Formula & Symmetry & Theory & Remark & Enthalpy of mixing ΔH$_{mix}$ from the F-43m end members LaAg$_{4}$In and LaAu$_{4}$In [meV atom⁻¹] \\
\hline
LaAgAu3In & R3m & MACE-MPA-0 (machine-learned potential) & doubtful: the cell and its end members may not have kept one structure & -19.78 \\